Computed values

At the PET-OMat-S (machine-learned potential) level, EuScZn$_4$ [Pmmm] shows a VRH shear modulus G of 27.89 GPa, a Young's modulus (Voigt–Reuss–Hill average) of 71.02 GPa, an isotropic Poisson ratio (VRH) of 0.274, a longitudinal wave velocity of the polycrystalline aggregate of 3.733 km s⁻¹, an isotropic aggregate V$_S$ of 2.084 km s⁻¹ and a θ$_D$^el of 255.5 K.

At the PET-OMat-S+D3(BJ) (machine-learned potential) level, NaK3ZrSe4 [P-43m] shows a VRH shear modulus G of 1.87 GPa, a Young's modulus (Voigt–Reuss–Hill average) of 5.34 GPa, a C$_{11}$ of 22.23 GPa, a C$_{12}$ of 7.19 GPa, a C$_{44}$ of 0.33 GPa and an isotropic Poisson ratio (VRH) of 0.427.

According to PET-OMAD-S (machine-learned potential), Mg3Pd2Cu [P4/mmm] has a VRH shear modulus G of 28.78 GPa, a Young's modulus (Voigt–Reuss–Hill average) of 77.73 GPa, a C$_{11}$ of 98.91 GPa, a C$_{12}$ of 79.47 GPa, a C$_{13}$ of 81.55 GPa and a C$_{33}$ of 96.83 GPa.

At the rigid-ion Morse (force field) level, Mg4GeSiO8 [P3m1] shows a VRH shear modulus G of 49.32 GPa, a Young's modulus (Voigt–Reuss–Hill average) of 128.7 GPa, a C$_{11}$ of 145.7 GPa, a C$_{12}$ of 80.87 GPa, a C$_{13}$ of 64.83 GPa and a C$_{33}$ of 311.9 GPa.

According to PET-OMAD-S (machine-learned potential), CGe$_3$Si$_2$ [Cm] has a VRH shear modulus G of 60.94 GPa, a Young's modulus (Voigt–Reuss–Hill average) of 152.1 GPa, an isotropic Poisson ratio (VRH) of 0.248, a H$_V$ (empirical estimate) of 9.201 GPa, a longitudinal wave velocity of the polycrystalline aggregate of 6.293 km s⁻¹ and an isotropic aggregate V$_S$ of 3.644 km s⁻¹.

At the PET-MAD-S 1.6 (machine-learned potential) level, Al$_2$Ga$_2$N$_3$P [P3m1] shows a VRH shear modulus G of 75.87 GPa, a Young's modulus (Voigt–Reuss–Hill average) of 195.2 GPa, a C$_{11}$ of 241.5 GPa, a C$_{12}$ of 99.59 GPa, a C$_{13}$ of 95.12 GPa and a C$_{33}$ of 313.6 GPa.

At the PBEsol level, Pb$_7$Se$_8$Sn [P4/mmm] shows a VRH shear modulus G of 29.79 GPa, a Young's modulus (Voigt–Reuss–Hill average) of 75.50 GPa, a C$_{11}$ of 136.8 GPa, a C$_{12}$ of 13.57 GPa, a C$_{13}$ of 11.73 GPa and a C$_{33}$ of 138.8 GPa.

According to MACE-MPA-0 (machine-learned potential), ScTaO$_4$ (scandium tantalate) [I-4m2] has a VRH shear modulus G of 55.53 GPa, a Young's modulus (Voigt–Reuss–Hill average) of 149.8 GPa, a C$_{11}$ of 337.2 GPa, a C$_{12}$ of 103.9 GPa, a C$_{13}$ of 116.4 GPa and a C$_{33}$ of 189.5 GPa.

At the PET-OMat-S (machine-learned potential) level, GaRuZn$_2$ [P6$_3$/mmc] shows a VRH shear modulus G of 33.12 GPa, a Young's modulus (Voigt–Reuss–Hill average) of 90.24 GPa, a C$_{11}$ of 181.3 GPa, a C$_{12}$ of 117.0 GPa, a C$_{13}$ of 72.76 GPa and a C$_{33}$ of 130.1 GPa.

According to MACE-MPA-0 (machine-learned potential), K2SrOsO6 [Fm-3m] has a VRH shear modulus G of 27.44 GPa, a Young's modulus (Voigt–Reuss–Hill average) of 73.24 GPa, a C$_{11}$ of 155.6 GPa, a C$_{12}$ of 32.66 GPa, a C$_{44}$ of 14.89 GPa and an isotropic Poisson ratio (VRH) of 0.334.

At the MACE-MPA-0 (machine-learned potential) level, C$_4$Ca$_3$Ir [C2/m] shows a VRH shear modulus G of 26.27 GPa, a Young's modulus (Voigt–Reuss–Hill average) of 70.79 GPa, an isotropic Poisson ratio (VRH) of 0.347, a longitudinal wave velocity of the polycrystalline aggregate of 4.993 km s⁻¹, an isotropic aggregate V$_S$ of 2.416 km s⁻¹ and a θ$_D$^el of 316.7 K.

At the PET-OMat-S (machine-learned potential) level, AgIn$_2$Sc$_3$ [P4/mmm] shows a VRH shear modulus G of 35.12 GPa, a Young's modulus (Voigt–Reuss–Hill average) of 90.11 GPa, a C$_{11}$ of 96.61 GPa, a C$_{12}$ of 51.42 GPa, a C$_{13}$ of 58.96 GPa and a C$_{33}$ of 91.29 GPa.

At the PBEsol level, Cd$_6$S$_5$Te [P3m1] shows a VRH shear modulus G of 15.62 GPa, a Young's modulus (Voigt–Reuss–Hill average) of 42.89 GPa, a C$_{11}$ of 78.34 GPa, a C$_{12}$ of 48.28 GPa, a C$_{13}$ of 41.10 GPa and a C$_{33}$ of 88.64 GPa.

At the r2SCAN level, Ba$_2$HfO$_{10}$Si$_2$Zr [P-1] (remark: doubtful: the cell is unstable against strain in DFT) shows a VRH shear modulus G of 63.76 GPa, a Young's modulus (Voigt–Reuss–Hill average) of 151.8 GPa, an isotropic Poisson ratio (VRH) of 0.190, a longitudinal wave velocity of the polycrystalline aggregate of 5.386 km s⁻¹, an isotropic aggregate V$_S$ of 3.331 km s⁻¹ and a θ$_D$^el of 456.7 K.

According to PET-OMAD-S (machine-learned potential), Si$_2$V$_3$W [Fmm2] has a VRH shear modulus G of 116.0 GPa, a Young's modulus (Voigt–Reuss–Hill average) of 292.9 GPa, an isotropic Poisson ratio (VRH) of 0.263, a longitudinal wave velocity of the polycrystalline aggregate of 6.629 km s⁻¹, an isotropic aggregate V$_S$ of 3.759 km s⁻¹ and a θ$_D$^el of 525.9 K.

At the PBEsol level, BaO$_4$Ra$_3$ [Cmmm] shows a VRH shear modulus G of 33.44 GPa, a Young's modulus (Voigt–Reuss–Hill average) of 86.75 GPa, an isotropic Poisson ratio (VRH) of 0.297, a longitudinal wave velocity of the polycrystalline aggregate of 3.760 km s⁻¹ and an isotropic aggregate V$_S$ of 2.020 km s⁻¹.

According to MACE-MPA-0+D3(BJ) (machine-learned potential), Mg5Se2Te3 [R3m] has a VRH shear modulus G of 13.98 GPa, a Young's modulus (Voigt–Reuss–Hill average) of 38.23 GPa, a C$_{11}$ of 70.94 GPa, a C$_{12}$ of 38.08 GPa, a C$_{13}$ of 33.90 GPa and a C$_{33}$ of 79.89 GPa.

According to PET-OMAD-S (machine-learned potential), GaB3N4 [P-43m] has a VRH shear modulus G of 228.0 GPa, a Young's modulus (Voigt–Reuss–Hill average) of 548.3 GPa, a max. Γ phonon freq. (computed cell) of 1030 cm⁻¹, an energy of mixing ΔE$_{mix}$ (reference states: BN and GaN, both in space group F-43m) of 326.3 meV/atom, an isotropic Poisson ratio (VRH) of 0.202 and a H$_V$ (empirical estimate) of 34.43 GPa.

According to SevenNet-0 (machine-learned potential), Ba2SrCa3Mg6 [C2/m] has a VRH shear modulus G of 8.48 GPa, a Young's modulus (Voigt–Reuss–Hill average) of 22.16 GPa, a max. Γ phonon freq. (computed cell) of 154.2 cm⁻¹, an energy of mixing ΔE$_{mix}$ (reference states: BaCaMg$_2$ and SrCaMg$_2$, both in space group P4/mmm) of -0.484 meV/atom, an isotropic Poisson ratio (VRH) of 0.307 and a longitudinal wave velocity of the polycrystalline aggregate of 3.530 km s⁻¹.

At the PET-OMat-S (machine-learned potential) level, IrMoTaTi [F-43m] shows a VRH shear modulus G of 106.9 GPa, a Young's modulus (Voigt–Reuss–Hill average) of 276.9 GPa, a C$_{11}$ of 400.9 GPa, a C$_{12}$ of 137.4 GPa, a C$_{44}$ of 92.89 GPa and an isotropic Poisson ratio (VRH) of 0.295.

According to EAM (force field), AgCoTi$_4$ [P4/mmm] (remark: doubtful: it relaxed to a cell whose proportions differ from the given one's by over 8%) has a VRH shear modulus G of 35.40 GPa, a Young's modulus (Voigt–Reuss–Hill average) of 95.75 GPa, a C$_{11}$ of 151.0 GPa, a C$_{12}$ of 65.89 GPa, a C$_{13}$ of 102.9 GPa and a C$_{33}$ of 131.1 GPa.

According to MACE-MPA-0 (machine-learned potential), Al$_3$Co$_2$ [P-3m1] has a VRH shear modulus G of 77.71 GPa, a Young's modulus (Voigt–Reuss–Hill average) of 195.8 GPa, a C$_{11}$ of 226.1 GPa, a C$_{12}$ of 87.75 GPa, a C$_{13}$ of 77.52 GPa and a C$_{33}$ of 290.1 GPa.

According to PET-OMAD-S (machine-learned potential), Hf$_3$N$_4$Nb [I4/mmm] has a VRH shear modulus G of 139.1 GPa, a Young's modulus (Voigt–Reuss–Hill average) of 353.2 GPa, a C$_{11}$ of 568.7 GPa, a C$_{12}$ of 104.3 GPa, a C$_{13}$ of 90.00 GPa and a C$_{33}$ of 590.5 GPa.

At the r²SCAN+rVV10 level, Pt2Te2ClF3 [P1] shows a VRH shear modulus G of 12.25 GPa, a Young's modulus (Voigt–Reuss–Hill average) of 32.27 GPa, a max. Γ phonon freq. (computed cell) of 427.1 cm⁻¹ and an isotropic Poisson ratio (VRH) of 0.317.

At the PBEsol level, CdO$_5$PbZr [P-1] shows a VRH shear modulus G of 42.19 GPa, a Young's modulus (Voigt–Reuss–Hill average) of 115.1 GPa, an isotropic Poisson ratio (VRH) of 0.364, a longitudinal wave velocity of the polycrystalline aggregate of 5.177 km s⁻¹ and an isotropic aggregate V$_S$ of 2.391 km s⁻¹.

According to PET-OMat-S (machine-learned potential), K$_3$TaTe$_4$ [I-43m] has a VRH shear modulus G of 2.77 GPa, a Young's modulus (Voigt–Reuss–Hill average) of 7.63 GPa, a C$_{11}$ of 23.86 GPa, a C$_{12}$ of 3.89 GPa, a C$_{44}$ of 0.70 GPa and an isotropic Poisson ratio (VRH) of 0.379.

At the GFN1-xTB (tight binding) level, AlGa$_3$P$_3$Sb [R3m] shows a VRH shear modulus G of 31.01 GPa, a Young's modulus (Voigt–Reuss–Hill average) of 80.71 GPa, a C$_{11}$ of 113.5 GPa, a C$_{12}$ of 46.17 GPa, a C$_{13}$ of 42.88 GPa and a C$_{33}$ of 118.5 GPa.

According to MACE-MPA-0 (machine-learned potential), CaGa$_2$Pt$_2$Sr [P-3m1] has a VRH shear modulus G of 22.07 GPa, a Young's modulus (Voigt–Reuss–Hill average) of 58.74 GPa, a C$_{11}$ of 117.2 GPa, a C$_{12}$ of 73.30 GPa, a C$_{13}$ of 43.00 GPa and a C$_{33}$ of 49.51 GPa.

At the PET-OMAD-S (machine-learned potential) level, Cd$_5$In$_2$S$_8$ [I-4m2] shows a VRH shear modulus G of 16.66 GPa, a Young's modulus (Voigt–Reuss–Hill average) of 44.35 GPa, a C$_{11}$ of 68.20 GPa, a C$_{12}$ of 24.35 GPa, a C$_{13}$ of 38.39 GPa and a C$_{33}$ of 55.71 GPa.

At the PET-OMAD-S (machine-learned potential) level, GaAl2SbAs2 [Imm2] shows a VRH shear modulus G of 34.37 GPa, a Young's modulus (Voigt–Reuss–Hill average) of 86.57 GPa, an isotropic Poisson ratio (VRH) of 0.259, a H$_V$ (empirical estimate) of 5.191 GPa, a longitudinal wave velocity of the polycrystalline aggregate of 4.886 km s⁻¹ and an isotropic aggregate V$_S$ of 2.785 km s⁻¹.

At the SevenNet-l3i5 (machine-learned potential) level, O$_4$PdSr$_2$ [Cmmm] shows a VRH shear modulus G of 41.47 GPa, a Young's modulus (Voigt–Reuss–Hill average) of 106.8 GPa, an isotropic Poisson ratio (VRH) of 0.288, a longitudinal wave velocity of the polycrystalline aggregate of 5.420 km s⁻¹, an isotropic aggregate V$_S$ of 2.959 km s⁻¹ and a θ$_D$^el of 379.8 K.

At the PET-MAD-S 1.6 (machine-learned potential) level, Ge$_{12}$Si$_3$Sn [P3m1] shows a VRH shear modulus G of 38.28 GPa, a Young's modulus (Voigt–Reuss–Hill average) of 95.94 GPa, a C$_{11}$ of 118.8 GPa, a C$_{12}$ of 41.81 GPa, a C$_{13}$ of 30.90 GPa and a C$_{33}$ of 138.4 GPa.